At the rev-vdW-DF2 level, Al/Co-terminated CoAl(110) with adsorbed CH$_4$ shows a zero-point energy change on adsorption of 0.02 eV, a net Bader charge on the adsorbate of -0.03 e, a work function change on adsorption (one adsorbate per 0.91 nm²) of -0.05 eV and a highest harmonic wavenumber of the adsorbate of 3054 cm-1.
According to rev-vdW-DF2, Al/Ir-terminated IrAl(110) with adsorbed C$_2$H$_6$ has a zero-point energy change on adsorption of 0 eV, a net Bader charge on the adsorbate of -0.03 e, a work function change on adsorption (one adsorbate per 1.02 nm²) of -0.14 eV and a highest harmonic wavenumber of the adsorbate of 3004 cm-1.
At the rev-vdW-DF2 level, Al(N(CH3)2)2(dmap) adsorbed on Al/Ni-terminated NiAl(110) (dmap: 1-dimethylamino-2-propoxide) shows a zero-point energy change on adsorption of 0.06 eV, a net Bader charge on the adsorbate of -0.40 e, a work function change on adsorption (one adsorbate per 1.64 nm²) of -1.14 eV and a highest harmonic wavenumber of the adsorbate of 3043 cm-1.
According to rev-vdW-DF2, AlH(CH$_3$)$_2$ adsorbed on Al-terminated theta-CuAl$_2$(001) has a zero-point energy change on adsorption of 0.05 eV, a net Bader charge on the adsorbate of -0.36 e, a work function change on adsorption (one adsorbate per 1.46 nm²) of 0.03 eV and a highest harmonic wavenumber of the adsorbate of 3006 cm-1.
According to rev-vdW-DF2, SiCl$_2$/Mo$_3$Si(110) (Si-terminated) has a zero-point energy change on adsorption of 0.04 eV, a net Bader charge on the adsorbate of -0.29 e, a work function change on adsorption (one adsorbate per 1.35 nm²) of 0.23 eV and a highest harmonic wavenumber of the adsorbate of 533 cm-1.
According to rev-vdW-DF2, cyclo-CH$_2$CH$_2$CH$_2$CH$_2$CH$_2$CH$_2$ adsorbed on Ir(111) has a zero-point energy change on adsorption of -0.1 eV, a net Bader charge on the adsorbate of 0.11 e, a work function change on adsorption (one adsorbate per 1.03 nm²) of -0.94 eV and a highest harmonic wavenumber of the adsorbate of 2971 cm-1.
At the rev-vdW-DF2 level, HCl/TaSi$_2$(10-12) (Si-terminated) shows a zero-point energy change on adsorption of 0.02 eV, a net Bader charge on the adsorbate of -0.08 e, a work function change on adsorption (one adsorbate per 1.53 nm²) of 0.23 eV and a highest harmonic wavenumber of the adsorbate of 2523 cm-1.
According to rev-vdW-DF2, AlH2(CH3CH(CH3)O) adsorbed on Al-terminated Al3Ti(110) has a zero-point energy change on adsorption of 0.04 eV, a net Bader charge on the adsorbate of -1.00 e, a work function change on adsorption (one adsorbate per 1.4 nm²) of -0.23 eV and a highest harmonic wavenumber of the adsorbate of 3019 cm-1.